[r²SCAN+rVV10] Hf adatom on Al(100) (remark: this method missed its lab check on metal adatoms): adatom binding energy relative to the free atom (negative = bound) = -4.638 eV
[RPBE] a single Ti adatom on Ir(111) under 3% of biaxial compression (remark: the same calculation in r2SCAN+rVV10 missed its lab check on metal adatoms): adatom binding energy relative to the free atom (negative = bound) = -5.849 eV
[rev-vdW-DF2] a single Ru adatom on monolayer WSe2 under 3% of biaxial tension (remark: the same calculation in r2SCAN+rVV10 missed its lab check on metal adatoms): adatom binding energy relative to the free atom (negative = bound) = -2.691 eV
[PBEsol] Mn adatom on Cu(110) (remark: the same calculation in r2SCAN+rVV10 missed its lab check on metal adatoms): adatom binding energy relative to the free atom (negative = bound) = -3.378 eV